{"compound": "HfO2(001) (monoclinic, clean surface)", "system": "ordered monolayer of the phosphonic acid C2H7O3P (R-PO(OH)2 → RPO3H* + H*, R = ethyl, H* on a surface anion), 3.79 molecules per nm², 1 per cell", "method": "optB88-vdW on rev-vdW-DF2 geometries", "remark": "not checked against measurements", "reaction energy per molecule (from the uncoated surface and the gas, negative if favourable) [eV]": -3.70}
{"compound": "BBr2* on Mo(321)", "method": "r²SCAN+rVV10//rev-vdW-DF2", "remark": "the same calculation in rev-vdW-DF2 missed its lab check; some starts fell apart, so it may be short-lived", "formation energy (against HBr(g), BH3(g) and H2(g)) [eV]": -3.75}
{"compound": "transition state of the gas-phase oxygen transfer RhCl(PF3) + N2O → RhOCl(PF3) + N2", "system": "triplet path", "method": "ωB97X-D3(BJ)", "net spin population on the first reactant's atoms": 1.56}
{"compound": "gaseous IrO2F2⁻", "system": "singlet, anion of: difluorodioxoiridium", "method": "ωB97M-V//ωB97X-D3(BJ)", "electronic energy of the triplet relative to the singlet [eV]": 0.38}
{"compound": "two-atom system of uncharged As and Tl in free space", "system": "lowest electronic state found, head-on collision, by centre-of-mass energy", "method": "scalar-relativistic CCSD(T)", "remark": "not checked against measurements", "distance of closest approach (at 300 eV) [Å]": 0.939}
{"compound": "addition MoOCl4(g) + NH3(g) → Mo(NH2)(OH)Cl4(g)", "method": "r²SCAN-D4//ωB97X-D3(BJ)", "remark": "not checked against measurements", "reaction enthalpy at 298 K [kJ/mol]": 59.5}
{"compound": "pristine Rh(111)", "system": "C atom (bonded to 2 O and C) of intact adsorbed EtCOOH, coverage 1.01 per nm²", "method": "RPBE ΔSCF on r²SCAN+rVV10 geometries", "remark": "not checked against measurements", "core-level C 1s binding-energy shift (relative to C bonded to 2 O and C in gaseous EtCOOH, after adding the adsorbate-free surface's work function) [eV]": -2.33}
{"compound": "BuNH2 adsorbed on hydroxylated α-Al2O3(0001), with 15.3 bridging OH per nm²", "system": "coverage 0.73 per nm², intact", "method": "r²SCAN+rVV10", "shortest hydrogen bond (O-H···N, from the surface's H to the acceptor) [Å]": 1.90}
{"compound": "two-atom system of uncharged Mn and I in free space", "system": "lowest electronic state found, spin-unrestricted", "method": "scalar-relativistic PBE0", "remark": "unlike r2SCAN's", "net number of unpaired spins (1 Å apart)": 0.00}
{"compound": "(31-43) twin-matrix interface in HCP osmium", "method": "PBEsol + Landauer transport", "remark": "the same calculation in r2SCAN missed its lab check", "specific resistance [fΩ m²]": 0.912, "mean electron reflection probability [%]": 54.7, "Landauer conductance per area [×10¹⁵ S/m²]": 0.5996}
{"compound": "lone W adatom on a suspended 1T-PtSe2 sheet, one layer thick, with a single Pt vacancy", "system": "where it lands from above", "method": "r²SCAN+rVV10", "remark": "the atom pulls one of the sheet's from its place", "Bader charge of W [e]": 1.42, "Hirshfeld moment of W [μB]": 1.43, "net spin moment [μB]": 2, "shortest W-Se distance [Å]": 2.48}
{"compound": "GaN (gallium(III) nitride)", "system": "Cr atom occupying a Ga lattice site (Cr_{Ga}), charge +1, spin 1, about C3v symmetry, nucleus: Ga with 4 N at 1.93 to 2.00 Å, 3.18 Å from the atom with the most spin, mean of 3 alike", "method": "r²SCAN on HSE06 geometries", "remark": "the isotropic part lacks core polarization; in a test radical the isotropic part was over 25% off the all-electron value", "isotropic ⁶⁹Ga hyperfine coupling a [MHz]": 33.6, "axial ⁶⁹Ga hyperfine coupling b (A∥ = a + 2b) [MHz]": 1.95}